{"formula": "AlH2Cl on Al-terminated Ni2Al3(10-11)", "xc": "detailed balance with unit sticking on rev-vdW-DF2", "remark": "this method missed its lab check on binding energies", "log10 of the desorption rate constant in s⁻¹ (200 °C)": -7.1, "log10 of the desorption rate constant in s⁻¹ (300 °C)": -3.0, "log10 of the desorption rate constant in s⁻¹ (400 °C)": -0.1}
{"formula": "adsorbed CH2NH on θ-CuAl2(101) with mixed Al/Cu termination", "xc": "detailed balance with unit sticking on optB88-vdW//rev-vdW-DF2", "remark": "the same calculation in rev-vdW-DF2 missed its lab check on binding energies", "log10 of the desorption rate constant in s⁻¹ (200 °C)": 0.4, "log10 of the desorption rate constant in s⁻¹ (300 °C)": 3.4, "log10 of the desorption rate constant in s⁻¹ (400 °C)": 5.5}
{"formula": "Al(C2H5)2(dmap) adsorbed on Al/Cu-terminated η2-CuAl(001) (axes b < c < a)", "case": "dmap: 1-dimethylamino-2-propoxide", "xc": "detailed balance with unit sticking on rev-vdW-DF2", "remark": "this method missed its lab check on binding energies", "log10 of the desorption rate constant in s⁻¹ (200 °C)": -2.6, "log10 of the desorption rate constant in s⁻¹ (300 °C)": 1.1, "log10 of the desorption rate constant in s⁻¹ (400 °C)": 3.8}
{"formula": "Rh(acac)(CO)2(ads) on Rh(100)", "case": "acac: acetylacetonate", "xc": "detailed balance with unit sticking on RPBE//rev-vdW-DF2", "remark": "the same calculation in rev-vdW-DF2 missed its lab check on binding energies", "log10 of the desorption rate constant in s⁻¹ (200 °C)": 5.7, "log10 of the desorption rate constant in s⁻¹ (300 °C)": 8.2, "log10 of the desorption rate constant in s⁻¹ (400 °C)": 9.9}
{"formula": "MoH2Cp2 adsorbed on Mo/Si-terminated tetragonal MoSi2(110)", "xc": "detailed balance with unit sticking on r²SCAN+rVV10//rev-vdW-DF2", "remark": "the same calculation in rev-vdW-DF2 missed its lab check on binding energies", "log10 of the desorption rate constant in s⁻¹ (200 °C)": -13.0, "log10 of the desorption rate constant in s⁻¹ (300 °C)": -7.7, "log10 of the desorption rate constant in s⁻¹ (400 °C)": -4.0}
{"formula": "AlCp adsorbed on Al/Ru-terminated RuAl(110)", "xc": "detailed balance with unit sticking on RPBE//rev-vdW-DF2", "remark": "the same calculation in rev-vdW-DF2 missed its lab check on binding energies; an adsorbate's ring lies on the surface, and has nearly left its metal", "log10 of the desorption rate constant in s⁻¹ (200 °C)": 1.8, "log10 of the desorption rate constant in s⁻¹ (300 °C)": 4.6, "log10 of the desorption rate constant in s⁻¹ (400 °C)": 6.5}